free-standing (001) slab of polar orthorhombic (Pca21) HfO2 with 8 cation layers, polar axis c, in-plane lattice relaxed, with areas as cut, bare, faces named by its polarization as cut | r²SCAN+rVV10 (remark: not checked against measurements; the film left that phase as it relaxed, and what it became depends on the search) | mean cation Bader charge QB in cation layer 1 from the positively polarised surface: 2.59 e | mean cation Bader charge QB in cation layer 2 from the positively polarised surface: 2.65 e | mean cation Bader charge QB in cation layer 3 from the positively polarised surface: 2.65 e | mean cation Bader charge QB in cation layer 4 from the positively polarised surface: 2.65 e | mean cation Bader charge QB in cation layer 5 from the positively polarised surface: 2.65 e | mean cation Bader charge QB in cation layer 6 from the positively polarised surface: 2.65 e